DFT results

Calculations on GaGeSe (R-3m, rhombohedral) with hybrid DFT (HSE06) (remark: or more) yield a hole mass in HSE06, in the heaviest direction of 50 mₑ.